Computed values

DD-PBE0 run on F on O's site in amorphous InGaZnO4 (cooled at 270 K/ps) (remark: a learned potential made the glass; not checked against measurements; the sites that gave a value needn't be typical) finished: O vacancy filling energy standard deviation across sites (½F2 as the source, initial charge 0, final charge +1, Fermi energy at the CBM) = 0.41 eV, O vacancy filling energy standard deviation across sites (½F2 as the source, initial charge +2, final charge +1, Fermi energy at the CBM) = 0.57 eV